Simulation summary

r2SCAN meta-GGA run on CsPbH (P21/m) finished: hole mass (harmonic mean over directions) = 1.542 m_e, shear modulus (Hill average) = 4.91 GPa, Young's modulus (Hill average) = 12.81 GPa, Poisson's ratio (Hill average) = 0.305, longitudinal speed of sound in a polycrystal = 1.826 km/s
DFT (PBEsol) run on TiW2Mn (P4/nmm), +2.4% biaxial strain in the (001) plane, other dimensions held finished: density of states within about 0.2 eV of the Fermi level = 0.575 states/eV per atom, energy relative to the unstrained cell = 28.72 meV/atom, mean in-plane stress, positive in tension = 12.92 GPa